Simulation summary

[r²SCAN with semicore states] amorphous In-Zn oxide (In:Zn = 1:1), O atom (bonded to 2 In and 2 Zn at 1.97 to 2.24 Å), defect-free, quenched sample 5 (remark: such values missed their lab check; a learned potential made the glass; the sign means little, as η is near 1): quadrupole coupling C_Q of ¹⁷O = -1.07 MHz
[DFT-r2SCAN] amorphous oxide of Ga and Zn in the atomic ratio 5:1, O atom (bonded to 3 Ga and 1 Zn; to 2 Ga and 1 Zn without the defect; 2.54 Å from the defect) at an O vacancy with one H 2.0 Å away (charge -1; as H on metal; the missing O was bonded to 3 Ga; the metals nearest to the vacant site are Ga at 1.2 Å, Ga at 1.5 Å, Ga at 2.9 Å, Ga at 3.3 Å and Ga at 3.5 Å) (remark: such values missed their lab check; a learned potential made the glass; metals trap two of the electrons; includes a lasting rearrangement of the glass): quadrupole coupling C_Q of ¹⁷O = 2.54 MHz, field-gradient asymmetry η = 0.46
[LAK on r²SCAN geometries] amorphous oxide of In and Ga in the atomic ratio 1:2, O atom (bonded to 3 In and 1 Ga; 3.77 Å from the defect) at interstitial H (charge +1; as a hydroxyl; nearest metals Ga at 2.5 Å, Ga at 2.6 Å, Ga at 2.8 Å, Ga at 2.9 Å and In at 3.1 Å) (remark: such values missed their lab check; a learned potential made the glass; includes a lasting rearrangement of the glass): quadrupole coupling C_Q of ¹⁷O = -1.23 MHz
[LAK on r²SCAN geometries] a-InGaZnO (In:Ga:Zn = 3:1:1), O atom (bonded to 1 In, 1 Ga and 1 Zn; 2.79 Å from the defect) at an O vacancy (charge 0; the missing O was bonded to 2 In and 2 Zn; nearest metals In at 1.6 Å, In at 1.8 Å, Zn at 2.3 Å, Zn at 2.5 Å and Zn at 3.2 Å) (remark: such values missed their lab check; a learned potential made the glass; includes a lasting rearrangement of the glass): quadrupole coupling C_Q of ¹⁷O = 5.06 MHz
[DFT-r2SCAN] amorphous oxide of Ga and Zn in the atomic ratio 2:1, O atom (bonded to 3 Ga and 1 Zn; 2.69 Å from the defect) at an O vacancy (charge 0; the missing O was bonded to 2 Ga and 1 Zn; nearest metals Ga at 1.4 Å, Ga at 1.5 Å, Zn at 2.1 Å, Zn at 3.1 Å and Ga at 3.1 Å) (remark: such values missed their lab check; a learned potential made the glass): quadrupole coupling C_Q of ¹⁷O = 3.18 MHz, field-gradient asymmetry η = 0.69
[HSE06 on r²SCAN geometries] amorphous oxide of Ga and Zn in the atomic ratio 1:5, O atom (bonded to 1 Ga and 3 Zn; 3.12 Å from the defect) at an O vacancy holding one H (charge +1; as H on metal; the missing O was bonded to 1 Ga and 3 Zn; nearest metals Zn at 1.7 Å, Zn at 2.1 Å, Zn at 2.2 Å, Ga at 3.0 Å and Zn at 3.4 Å) (remark: such values missed their lab check; a learned potential made the glass; the sign means little, as η is near 1): quadrupole coupling C_Q of ¹⁷O = -0.88 MHz
[DFT-r2SCAN] amorphous Ga-Zn oxide (Ga:Zn = 1:1), O atom (neighbours Ga at 1.86 Å (which has 4 O), Zn at 1.93 Å (4 O), Ga at 1.96 Å (5 O); 3.63 Å from the defect) at an O vacancy holding one H (charge -1; as H on metal; the missing O was bonded to 2 Ga and 1 Zn; nearest metals Ga at 1.2 Å, Ga at 1.7 Å, Zn at 2.7 Å, Ga at 3.5 Å and Zn at 3.6 Å) (remark: such values missed their lab check; a learned potential made the glass; metals trap two of the electrons): quadrupole coupling C_Q of ¹⁷O = 5.86 MHz, field-gradient asymmetry η = 0.33
[DFT-r2SCAN] amorphous In-Zn oxide (In:Zn = 1:5), O atom (bonded to 2 In and 2 Zn; 2.88 Å from the defect) at an O vacancy holding one H (charge -1; as H on metal; the missing O was bonded to 1 In and 3 Zn; nearest metals Zn at 1.7 Å, Zn at 1.9 Å, In at 2.1 Å, Zn at 2.6 Å and Zn at 2.9 Å) (remark: such values missed their lab check; a learned potential made the glass; it may ionize in a larger cell; metals trap two of the electrons, and in HSE06 such forms are almost never as stable as charge +1): quadrupole coupling C_Q of ¹⁷O = -1.50 MHz, field-gradient asymmetry η = 0.25